Simulation summary

We ran PET-OMAD-S (machine-learned potential) on Ge1 Pd1 Pt1 Si1 Zr1 in C222, No. 21 (superlattice, 1/1 stacking) and found that its formation energy is -0.8 eV/atom.
When Mo2SiGe3 in Amm2 is calculated with PBEsol, the formation energy is -0.3 eV/atom.
When tin(IV) sulfide (SnS2) in Fd-3m, No. 227 is calculated with r2SCAN, the formation energy is -0.5 eV/atom. In the lab, SnS2 (hexagonal, P-3m1) shows a formation enthalpy of -153.6 kJ/mol (298.15 K).
When Cu1 V5 in P4/mmm, No. 123 is calculated with LDA (remark: doubtful: it includes the strain energy of another functional's geometry), the formation energy is 0.1 eV/atom.